Calculated properties

Within DFT-HSE06, ordered NbSn<sub>1.5</sub>Ge<sub>0.5</sub> (Fdd2) is found to have an electronic DOS in a window of about ±0.4 eV centered on the Fermi energy of 0.410 states/eV per atom.